rhombohedral Sc2LaAlO6 (R3), P = 3 GPa | DFT (LDA) | calculated bandgap energy 4.06 eV
orthorhombic ordered Ta0.5Nb0.5WSe4 (Pmm2) | rev-vdW-DF2 | formation energy -0.69 eV per atom
orthorhombic ordered W0.25Mo0.75Te2 (Pmm2) | GLLB-SC (remark: doubtful) | hole conductivity effective mass (directional harmonic mean) 0.638 m_e
orthorhombic Cd2SeSO8 (Amm2) | DFT-PBEsol | formation energy -1.19 eV per atom
trigonal ordered Mg0.5Zn0.5S0.75Se0.25 (P3m1), +2.4% equibiaxial strain in (10-10) | MACE-MPA-0 (machine-learned potential) | cell volume per atom 23.3 A^3/atom
VTi3Si8 (Pmm2), on the lattice of HfTi3Si8 | PBE+SOC | D(E) averaged from about 0.4 eV below to about 0.4 eV above E_F 0.414 states/eV per atom
trigonal Mg2CdZn3O6 (P3m1), +1.2% equibiaxial strain in (11-20) | DFT-PBEsol | cell volume per atom 10.2 A^3/atom
tetragonal HfPb4Ge5 (I-4) | PET-OMat-S (machine-learned potential) | compression modulus 40 GPa